At the transition-state theory on optB88-vdW//r2SCAN+rVV10 level, the reaction HfCpCl3 → Hf(C5H5)Cl2* + Cl* (HfCpCl3 = trichloro(cyclopentadienyl)hafnium) at a full inhibitor layer of acetylacetone (enol) (bound by Hacac → C5H7O2* + ½ H2; 2.5 per nm²), less one molecule per cell, on clean ruthenium (0001) surface (supercell area 1.57 nm², p_gas = 10 Pa) (remark: not checked against measurements; an unconfirmed saddle; the inhibitors move aside, over an unknown barrier; with estimated vibrations) shows a Arrhenius activation energy of the reaction from the adsorbed state (250 °C) of 0.33 eV, a log10 of the rate constant of the reaction from the adsorbed state in s⁻¹ (250 °C) of 10.0, a log10 of the reverse rate constant in s⁻¹ (250 °C) of 4.8 and a log10 of the forward rate per site in s⁻¹, ignoring the reverse reaction (250 °C) of 4.1. According to transition-state theory on rev-vdW-DF2//r2SCAN+rVV10, the reaction Hf(NMe2)4 → C8H23HfN4* + H* (by C-H scission; Hf(NMe2)4 = tetrakis(dimethylamido)hafnium) at a full inhibitor layer of HCOOH (bound by HCOOH → CHO2* + ½ H2; 7.4 per nm²) on clean tungsten (110) surface (supercell area 1.48 nm², p_gas = 10 Pa) (remark: not checked against measurements; the inhibitors move aside, over an unknown barrier; with estimated vibrations) has a Arrhenius activation energy of the reaction from the adsorbed state (250 °C) of 1.27 eV, a log10 of the rate constant of the reaction from the adsorbed state in s⁻¹ (250 °C) of 0.8, a log10 of the reverse rate constant in s⁻¹ (250 °C) of 3.2 and a log10 of the reaction probability per collision (250 °C) of -12.6. According to transition-state theory on rev-vdW-DF2//r2SCAN+rVV10, the reaction O-H* + HfI4 → O-HfI3* + HI at a full inhibitor layer of acetic acid (bound by AcOH + OH* → C2H3O2* + H2O; 3.4 per nm²), less one molecule per cell, on non-crystalline SiO2 with 4.1 surface OH groups per square nanometer (supercell area 1.45 nm², p_gas = 10 Pa) (remark: not checked against measurements; an unconfirmed saddle; one patch of a glass that a learned potential made; the slab has a lower form; with estimated vibrations) has a Arrhenius activation energy of the reaction from the adsorbed state (250 °C) of 0.48 eV, a log10 of the rate constant of the reaction from the adsorbed state in s⁻¹ (250 °C) of 8.5, a log10 of the reverse rate constant in s⁻¹ (250 °C) of 9.0 and a log10 of the reaction probability per collision (250 °C) of 0.0. At the transition-state theory on optB88-vdW//r2SCAN+rVV10 level, the reaction N-H* + Ru(dmpd)2 → N-Ru(dmpd)* + Hdmpd (Ru(dmpd)2 = bis(2,4-dimethylpentadienyl)ruthenium) at a full inhibitor layer of acetylacetone (enol) (bound by Hacac + NH2* → C5H7O2* + NH3; 3.4 per nm²), less one molecule per cell, on amorphous Si3N4, surface groups: 4.3 NH2/nm² + 4.3 NH/nm² (supercell area 1.16 nm², p_gas = 10 Pa) (remark: not checked against measurements; a higher saddle may lie on the way; its edge-sharing tetrahedra may be unusually reactive; one patch of a glass that a learned potential made; the slab has a lower form; with estimated vibrations) shows a Arrhenius activation energy of the reaction from the adsorbed state (250 °C) of 2.59 eV, a log10 of the rate constant of the reaction from the adsorbed state in s⁻¹ (250 °C) of -12.1 and a log10 of the reaction probability per collision (250 °C) of -21.2. At the transition-state theory on rev-vdW-DF2//r2SCAN+rVV10 level, the reaction MoCl5 → MoCl4* + Cl* at a full inhibitor layer of (dimethylamino)trimethylsilane (bound by SiMe3(NMe2) + H* → SiC3H9* + C2H7N; 2.7 per nm²), less one molecule per cell, on amorphous WO3 with 4.1 OH per nm² (a model of tungsten's native oxide) (1.46 nm² cell, gas at 10 Pa) (remark: not checked against measurements; from a constrained structure, not a true saddle; one patch of a glass that a learned potential made; with estimated vibrations) shows a Arrhenius activation energy of the reaction from the adsorbed state (400 °C) of 0.37 eV, a log10 of the rate constant of the reaction from the adsorbed state in s⁻¹ (400 °C) of 10.5, a log10 of the reverse rate constant in s⁻¹ (400 °C) of 10.2 and a log10 of the forward rate per site in s⁻¹, ignoring the reverse reaction (400 °C) of 1.9. According to transition-state theory on r2SCAN+rVV10, the reaction MoO2Cl2 → MoO2Cl* + Cl* at a full inhibitor layer of trichloro(propyl)silane (bound by Si(nPr)Cl3 → SiC3H7Cl2* + Cl*; 1.7 per nm²), less one molecule per cell, on bare TiN(100) (1.78 nm² cell, gas at 10 Pa) (remark: not checked against measurements; its electronic state is in doubt; with estimated vibrations) has a Arrhenius activation energy of the reaction from the adsorbed state (400 °C) of 1.16 eV, a log10 of the prefactor of the reaction from the adsorbed state in s⁻¹ (400 °C) of 13.2, a log10 of the rate constant of the reaction from the adsorbed state in s⁻¹ (400 °C) of 4.6, a log10 of the reverse rate constant in s⁻¹ (400 °C) of 10.9 and a log10 of the forward rate per site in s⁻¹, ignoring the reverse reaction (400 °C) of 4.0. According to transition-state theory on rev-vdW-DF2//r2SCAN+rVV10, the reaction [C6H4N3]* + Mo(CO)6 → [C6H4N3]Mo(CO)5* + CO at a full inhibitor layer of benzotriazole (bound by benzotriazole + OH* → C6H4N3* + H2O; 3.6 per nm²), less one molecule per cell, on non-crystalline Al2O3 with 7.2 surface OH groups per square nanometer (supercell area 1.11 nm², p_gas = 10 Pa) (remark: not checked against measurements; an unconfirmed saddle; one patch of a glass that a learned potential made; the slab has a lower form; with estimated vibrations) has a Arrhenius activation energy of the reaction from the adsorbed state (250 °C) of 1.39 eV, a log10 of the rate constant of the reaction from the adsorbed state in s⁻¹ (250 °C) of -1.0, a log10 of the reverse rate constant in s⁻¹ (250 °C) of 4.4 and a log10 of the reaction probability per collision (250 °C) of -13.5. According to transition-state theory on rev-vdW-DF2//r2SCAN+rVV10, the reaction O-H* + MoCl5 → O-MoCl4* + HCl at a full inhibitor layer of bis(dimethylamino)dimethylsilane (bound by SiMe2(NMe2)2 + H* → SiC4H12N* + C2H7N; 1.7 per nm²) on non-crystalline HfO2 with 6.7 surface OH groups per square nanometer (supercell area 1.19 nm², p_gas = 10 Pa) (remark: not checked against measurements; from a constrained structure, not a true saddle; one patch of a glass that a learned potential made; with estimated vibrations) has a Arrhenius activation energy of the reaction from the adsorbed state (400 °C) of 0.26 eV, a log10 of the rate constant of the reaction from the adsorbed state in s⁻¹ (400 °C) of 8.7 and a log10 of the reaction probability per collision (400 °C) of -4.5. According to transition-state theory on rev-vdW-DF2//r2SCAN+rVV10, the reaction [C8H17S]* + Ru(tmm)(CO)3 → [C8H17S]Ru(tmm)(CO)2* + CO (Ru(tmm)(CO)3 = tricarbonyl(trimethylenemethane)ruthenium) at a full inhibitor layer of 1-octanethiol (bound by OctSH → C8H17S* + ½ H2; 6.1 per nm²), less one molecule per cell, on clean copper (111) surface (supercell area 1.48 nm², p_gas = 10 Pa) (remark: not checked against measurements; a structure isn't fully relaxed; from a constrained structure, not a true saddle; other bonds change too; with estimated vibrations) has a Arrhenius activation energy of the reaction from the adsorbed state (250 °C) of 3.37 eV, a log10 of the rate constant of the reaction from the adsorbed state in s⁻¹ (250 °C) of -19.4 and a log10 of the reaction probability per collision (250 °C) of -33.3. According to transition-state theory on r2SCAN+rVV10, the reaction O-H* + HfCl4 → O-HfCl3* + HCl at a full inhibitor layer of acetylacetone (enol) (bound by Hacac + OH* → C5H7O2* + H2O; 2.0 per nm²), less one molecule per cell, on non-crystalline TiO2 with 4.1 surface OH groups per square nanometer (supercell area 1.46 nm², p_gas = 10 Pa) (remark: not checked against measurements; one patch of a glass that a learned potential made; with estimated vibrations) has a Arrhenius activation energy of the reaction from the adsorbed state (250 °C) of 0.76 eV, a log10 of the prefactor of the reaction from the adsorbed state in s⁻¹ (250 °C) of 13.1, a log10 of the rate constant of the reaction from the adsorbed state in s⁻¹ (250 °C) of 5.7, a log10 of the reverse rate constant in s⁻¹ (250 °C) of 7.5, a Arrhenius activation energy of desorption of the gaseous product (250 °C) of 0.41 eV and a log10 of the prefactor of desorption of the gaseous product in s⁻¹ (250 °C) of 15.8. At the transition-state theory on HSE06-D3(BJ)//r2SCAN+rVV10 level, the reaction O-H* + MoO2Cl2 → O-MoO2Cl* + HCl at a full inhibitor layer of (dimethylamino)trimethylsilane (bound by SiMe3(NMe2) + H* → SiC3H9* + C2H7N; 2.5 per nm²), less one molecule per cell, on amorphous Si2N2O slab bearing NH2 (1.7 nm⁻²), OH (3.4 nm⁻²) and NH (3.4 nm⁻²) (supercell area 1.18 nm², p_gas = 10 Pa) (remark: not checked against measurements; its edge-sharing tetrahedra may be unusually reactive; one patch of a glass that a learned potential made; the slab has a lower form; with estimated vibrations) shows a Arrhenius activation energy of the reaction from the adsorbed state (400 °C) of 0.53 eV, a log10 of the rate constant of the reaction from the adsorbed state in s⁻¹ (400 °C) of 9.3 and a log10 of the reaction probability per collision (400 °C) of -0.5.